VP2 (C2/m): theory against experiment

Density
- calculated, r2SCAN+rVV10: 4.62 g/cm³
- calculated, DFT (PBEsol): 4.679 g/cm³
- calculated, DFT (r2SCAN): 4.59 g/cm³
- experiment: 4.557 g/cm³ (X-ray)